{"formula": "FePtGe2", "sg": "P21, no. 4", "xc": "DFT (PBE)", "magnetic moment [μB per atom]": 0.00}
{"formula": "Cs2MoNaF6", "sg": "Fm-3m, no. 225", "xc": "HSE06@PBE", "magnetic moment [μB per atom]": 0.30}
{"formula": "Pb2RuNbO6", "sg": "P4/mmm, no. 123", "case": "under an applied pressure of 1.5 GPa", "xc": "SCAN", "magnetic moment [μB per atom]": 0.10}
{"formula": "SrRuO3", "sg": "I4/mcm, no. 140", "case": "under uniaxial strain of +1.2% in the [100] direction", "xc": "WC", "magnetic moment [μB per atom]": 0.31, "measured": "unstrained SrRuO3 (orthorhombic perovskite, Pnma): saturation moment per atom = 0.28 μB"}
{"formula": "NiSb2O6", "sg": "P-31m, no. 162", "case": "using the NiAs2O6 cell parameters", "xc": "WC", "magnetic moment [μB per atom]": 0.22}
{"formula": "Fe3Ir6GeSi2", "sg": "P-3m1, no. 164", "xc": "AM05", "magnetic moment [μB per atom]": 0.85}
{"formula": "Mn2OSe", "sg": "P-4m2", "case": "+2% biaxial strain in the (001) plane", "xc": "DFT (PBEsol)", "magnetic moment [μB per atom]": 0.00}
{"formula": "CrPCl", "case": "sheet, +3% uniaxial strain in its plane, at right angles to a shortest lattice vector", "xc": "DFT (PBEsol)", "magnetic moment [μB per atom]": 0.67}